Mn(CO3)2 (P21/c)
functional: hybrid DFT (HSE06)
sizes of the largest moments within atomic spheres (Mn): 2.69 μB

Cs<sub>2</sub>U<sub>3</sub>MoO<sub>12</sub> (No. 166)
functional: hybrid DFT (HSE06)
sizes of the largest moments within atomic spheres (Mo): 1.00 μB